β-gallium(III) oxide, C_O–V_O center, charge 0, on the Ga site with 4 O at 1.84 to 1.87 Å, the O site with 3 Ga at 1.84 to 1.94 Å and the O site with 4 Ga at 1.87 to 2.07 Å, atom: Ga with 1 C at 1.92 Å and 4 O at 1.93 to 2.15 Å, 1.9 Å from the defect
functional: PBEsol ΔSCF on r²SCAN geometries
remark: such values missed their lab check, which had only other elements
Ga 2p binding energy shift with respect to the corresponding site in the pristine bulk: -0.47 eV
Ga 2p core-level binding energy shift relative to the average over Ga sites in the perfect crystal: -0.54 eV

low-density amorphous InGaZnO₄ (5.24 g/cm³), Ga atom (neighbours O at 1.84, 1.86 and 1.96 Å; H at 1.57 Å; nearest metal In at 2.76 Å; 1.57 Å from the defect) at interstitial H (charge -1; as H on metal; nearest metals Ga at 1.6 Å, Ga at 2.5 Å, In at 2.7 Å, Ga at 3.2 Å and Ga at 3.8 Å)
functional: LAK ΔSCF on r²SCAN geometries
remark: not checked against measurements; a learned potential made the glass; usually not the lowest form at this charge; without the cell's charged background, about 0.2 eV higher per unit of positive charge
gallium 2p core-level binding energy minus its mean value in the film without defects: -0.11 eV